Task: estimate the DFT (r2SCAN) result for monoclinic PdNi3Si4 (010) (P21/m) (film 8.5 angstroms in thickness).
Answer: density of states within about 0.2 eV of the Fermi level 0.357 states/eV per atom

Task: estimate the DFT (PBEsol) result for the (11-20) surface of Ge5Si (P3m1) (6.0 Å film, hydrogen-capped).
Answer: electron affinity 3.43 eV